## Si (silicon), Ta_Si center, charge 0, spin 1/2, about D2d symmetry, nucleus: Si with 4 Si at 2.35 to 2.36 Å, 5.98 Å from the atom with the most spin, mean of 8 alike
HSE06 results
∫(ρ↑ − ρ↓) dV over the atom's Voronoi cell: 0.003 electrons